DFT results

Crystal  Space group  System  experimental value  Functional  Result
monoclinic ordered Ga<sub>0.75</sub>Al<sub>0.25</sub>As  Cm, No. 8  -3% biaxial strain parallel to (010)  -  GFN1-xTB (tight binding)  strain energy E<sub>s</sub> 14.59 meV atom⁻¹; direction-averaged in-plane stress σ<sub>ip</sub> (positive for tension) -3.252 GPa
Ga5AlN6  R3  -  -  PBEsol0  theoretical minimum direct band gap 4.234 eV
rock-salt sodium bromide  Fm-3m, No. 225  -  band gap 7.5 eV (rock-salt, approximate)  PBEsol+D3(BJ)  theoretical energy band gap 4.24 eV
tetragonal Pb<sub>2</sub>ZrSnO<sub>6</sub>  P4/mmm, No. 123  at p = 2.5 GPa  -  PET-OMat-S (machine-learned potential)  mean atomic volume 14.1 A^3/atom